Within ωB97X-D3(BJ), a ligand-transfer intermediate in the gas-phase reaction Rh(CH₂CHCH₂)(CO)₂ + GeH₄ → RhH(CO)₂ + GeH₃CH₂CHCH₂ (singlet spin state, its reacting bonds limited to the old rhodium–carbon and the new rhodium–hydrogen) is found to have a Rh–C distance (bond broken in the reaction) of 2.16 Å, a Mayer bond order (MBO) of the Rh–C bond cleaved during the reaction of 1.55, a Ge–H distance (bond broken in the reaction) of 2.45 Å, a Mayer bond order (MBO) of the Ge–H bond cleaved during the reaction of 0.08, a Rh–H distance (bond formed in the reaction) of 1.58 Å and a Mayer bond order of the Rh–H bond formed in the reaction of 0.80.